Simulation summary

initially bare 4H-SiC(11-20) after adsorption of 7.5 Cl per nm² (1.07 nm² supercell) was studied in r2SCAN+rVV10, where its mean net atomic charge (Bader) of added Cl with 1 Si neighbours equals -0.76 e and its mean Cl-Si bond length for added chlorine bonded to 1 Si equals 2.047 Å.
Within r2SCAN+rVV10, SnO2(110) (rutile), originally bare, carrying 1.6 adsorbed H per nm² (1.29 nm² supercell) (remark: electrons probably enter the slab's conduction band, so it's sensitive to the cell and method; sensitive to the slab's thickness) is found to have a mean net atomic charge (Bader) of added H with 1 O neighbours of 0.61 e and a mean H-O bond length for added hydrogen bonded to 1 O of 0.962 Å.
Within r2SCAN+rVV10, tetragonal SrTiO3(001) with SrO termination, initially bare, after uptake of 7.4 HCl/nm² (1.21 nm² supercell) (remark: a rebuilt layer, which a real surface needn't reach) is found to have a mean net Bader charge on added Cl coordinated to 2 Sr and lying more than 0.6 Å below at least one of them of -0.81 e and an avg. Cl-Sr bond length (added Cl bonded to 2 Sr, ≥1 of them over 0.6 Å above it) of 2.873 Å.
initially bare α-Al2O3(1-102), after adsorbing 8.2 HBr per nm² (1.22 nm² cell) was studied in r2SCAN+rVV10 (remark: a rebuilt layer, which a real surface needn't reach), where its mean net atomic charge (Bader) of added H with 1 O neighbours equals 0.62 e and its mean H-O bond length for added hydrogen bonded to 1 O equals 0.985 Å.
the clean (110) surface of rutile-phase GeO2 following HF adsorption to a coverage of 3.7 molecules/nm² (1.07 nm² supercell) was studied in r2SCAN+rVV10 (remark: sensitive to the slab's thickness), where its mean net atomic charge (Bader) of added F with 1 Ge neighbours equals -0.74 e and its mean F-Ge bond length for added fluorine bonded to 1 Ge equals 1.778 Å.
Within r2SCAN+rVV10, β-Si3N4(0001) with 6.0 OH and 6.0 NH per nm², after replacing 4.0 OH per nm² by Br (1.50 nm² supercell) (remark: the starting surface has a lower form) is found to have a mean net atomic charge (Bader) of added Br with 1 Si neighbours of -0.73 e and a mean Br-Si bond length for added bromine bonded to 1 Si of 2.247 Å.
the (010) face of orthorhombic NiSi (Pnma, b shortest), initially bare, with nitrogen adsorbed at an areal density of 10.6 atoms nm⁻² (1.13 nm² supercell) was studied in r2SCAN+rVV10 (remark: a rebuilt layer, which a real surface needn't reach; the starting surface has a lower form), where its average Bader charge on added N atoms bonded to 1 Ni and 3 Si equals -2.29 e, its mean N-Ni bond length for added N bonded to 1 Ni and 3 Si equals 2.245 Å and its mean nitrogen–silicon bond length for newly added nitrogen bonded to 1 nickel and 3 silicon equals 1.776 Å.
Ge(111), each top Ge atom capped by one H, after adsorption of 0.8 HCl nm⁻² (1.25 nm² supercell) was studied in r2SCAN+rVV10 (remark: a rebuilt layer, which a real surface needn't reach), where its mean net atomic charge (Bader) of added H with 1 Ge neighbours equals -0.35 e and its mean H-Ge bond length for added hydrogen bonded to 1 Ge equals 1.551 Å.
Within r2SCAN+rVV10, the reconstructed hydroxylated (0001) surface of hexagonal La2O3, carrying OH groups, following adsorption of 3.3 HCl per nm² (1.20 nm² supercell) (remark: a rebuilt layer, which a real surface needn't reach) is found to have a mean net atomic charge (Bader) of added H with 1 O neighbours of 0.58 e and a mean H-O bond length for added hydrogen bonded to 1 O of 0.992 Å.
Within r2SCAN+rVV10, the HfN(100) surface carrying 7.4 adsorbed fluorine atoms per nm², with no adsorbates beforehand (0.81 nm² supercell) (remark: r2SCAN+rVV10's magnetism here may be an artefact) is found to have a mean net atomic charge (Bader) of added F with 1 Hf neighbours of -0.68 e and a mean F-Hf bond length for added fluorine bonded to 1 Hf of 1.886 Å.
Within r2SCAN+rVV10, N-covered Nb(110) at a coverage of 1.1 N atoms/nm², starting from the clean surface (0.92 nm² supercell) is found to have a mean net atomic charge (Bader) of added N with 5 Nb neighbours of -1.65 e and a mean N-Nb bond length for added nitrogen bonded to 5 Nb of 2.177 Å.
initially clean Cu2O(111) with 0.8 adsorbed HBr molecules per nm² (1.24 nm² supercell) was studied in r2SCAN+rVV10 (remark: a rebuilt layer, which a real surface needn't reach; its electronic state is in doubt), where its mean net atomic charge (Bader) of added Br with 2 Cu neighbours equals -0.43 e and its mean Br-Cu bond length for added bromine bonded to 2 Cu equals 2.320 Å.